formula & symmetry & case & method & remark & result \\
\hline
orthorhombic AcBr$_{2}$I & Cmcm & +1% [010] uniaxial strain & DFT (r2SCAN) & - & a-axis length 4.739 Å; lattice constant b 12.44 Å; unit cell dimension c 9.521 Å; theoretical density 6.077 g/cc; mean distance to the closest neighbouring atom 3.241 Å; shortest Br–X distance (X in the first shell) 3.185 Å \\
tetragonal Mg$_{6}$In$_{2}$N & P4/mmm & - & DFT (PBEsol) & without LO-TO splitting & maximum zone-center phonon frequency (no LO-TO splitting) 474 cm⁻¹ \\